DFT results

| formula | symmetry | system | functional | result |
|---|---|---|---|---|
| MgNi2Sb | Fm-3m | - | r2SCAN | bulk modulus B0 128 GPa |
| orthorhombic ordered W0.25Mo0.75Re | Pmm2, No. 25 | - | r2SCAN, harmonic | min ω_opt(Γ) (r2SCAN, < 0 if imaginary) 87 cm⁻¹; highest zone-centre mode frequency from r²SCAN, neglecting LO–TO splitting 267 cm⁻¹; lowest wavenumber of the cell-doubling phonons calculated with r2SCAN (negative if imaginary) 41 cm⁻¹; most negative vibrational frequency with the r2SCAN meta-GGA (0 if all frequencies are real) 0 cm⁻¹; r²SCAN maximum phonon frequency ω_max 275 cm⁻¹; centre of gravity of the r²SCAN vibrational density of states 148 cm⁻¹ |
| TaW2C2N | Amm2 | - | r2SCAN | formation energy per atom -0.53 eV per atom |
| BaPt3Zn2 | P6/mmm | (10-10) surface | r2SCAN | surface energy σ 1.25 J m⁻² |